First-principles data

SCAN predicts that a neutral Ti vacancy in ZrTiS4 (P-3m1) (24-atom cell, from the pure elements) (remark: doubtful: it includes the strain energy of another functional's geometry) has a formation energy of 8.07 eV. PBEsol predicts that the (010) surface of CoPtNi (Imm2) (7.2 Å film) has a net magnetization of 1.02 Bohr magnetons per atom. PBE predicts that LaAlRu (Imma) (under +2.25% of biaxial strain in the (001) plane (on the ordered crystal's own axes)) has an a-axis length of 6.009 Å, a unit cell dimension b of 6.042 Å and a lattice constant c of 6.844 Å. PBEsol predicts that the (100) facet of Ga3AsP2 (Cmc21, No. 36) (5.8 Å thick) has an electron affinity of 4.58 eV. PBEsol gives the (11-20) surface of Al2AsSb (R3m) (8.5 Å film) (remark: doubtful: it includes the strain energy of another functional's geometry) a γ_surf of 0.63 J m-2. vdW-DF gives 1T-titanium(IV) selenide (P-3m1, No. 164) a density of states N(E) averaged over approximately E_F ± 0.4 eV of 0.299 states/eV per atom. HSE06 gives the (100) surface of Al3P2As (Imm2) (5.9 Å film) an electron affinity of 5.01 eV. PET-OMat-S (machine-learned potential) predicts that substitutional As on the Te site (next to 1 Cd and 3 Hg) in Cd2HgSTe2 (P3m1, No. 156) (sublattice concentration 1/8) has a substitution energy E_sub of 0.83 eV.